OFR2 predicts that Co2O3 (Ia-3) (on the lattice of Mn2O3) (remark: doubtful: the cell isn't fully relaxed) has a computed band gap of 0.00 eV. In experiments on unstrained Co2O3 (phase not stated), the band gap is 1.8 eV (approximate value).
PBEsol gives trigonal Co3CuAl2 (P3m1, trigonal) (at 4.5 GPa) a N(E) within ~0.2 eV of EF of 0.959 states/eV per atom, a spin polarisation near the Fermi level of -46.98 % and a max. atomic spin moment ms of 1.315 μ_B.